1. the gas-phase oxidative addition RhH(CO)3 + Cl2 → RhHCl2(CO)3: ωB97X-D3(BJ) net charge on the Rh atom in reactant 1 by Hirshfeld partitioning 0.07 e, length of the reacting Cl–Cl bond in the second reactant 1.98 Å, Mayer bond order of the reacting Cl–Cl bond in the second reactant 1.10, Hirshfeld partial charge on Cl at the reaction site of the second reactant 0 e